SevenNet-l3i5 (machine-learned potential) predicts that NiBiTe(112̄0) (P3m1, trigonal) (8.0 Å thick film) has a surface energy of 0.49 J m⁻².

MACE-MPA-0 (machine-learned potential) predicts that FeCoRu₂Ga₄ (I4mm, tetragonal) has an E_form of -0.23 eV/atom.

WC gives La3Rh2In2Ga (Amm2) an electronic DOS in a window of about ±0.4 eV centered on the Fermi energy of 0.738 states/eV per atom.

PBEsol+D3(BJ) predicts that NaAlSe₂(010) (C2/c, monoclinic) (13.2 Å thick film) has a conduction band minimum below the vacuum level of 3.25 eV.

PET-OMAD-S (machine-learned potential) predicts that Al₅AsTe₂Se₂ (Immm, orthorhombic) has an E_form of -0.33 eV/atom.

HSE06 gives chalcopyrite CdGeP₂ a theoretical widest gap in the density of states around E_F of 1.669 eV and a theoretical HOMO-LUMO gap of 1.669 eV. In experiments on it, the band gap is 1.8 eV (0 K).

PBEsol+DMFT predicts that NbO (Pm-3m) has a maximum long-time d-shell magnetic moment in the paramagnetic phase of 0.104 μB and a largest unscreened (instantaneous) d-shell local moment of 1.579 μB.

PBEsol predicts that Cl incorporated on the Se sublattice in In₂TeSe (R3̄m, rhombohedral) (1 in every 7 substituted) has an electronic DOS in a window of about ±0.4 eV centered on the Fermi energy of 0.469 states/eV per atom.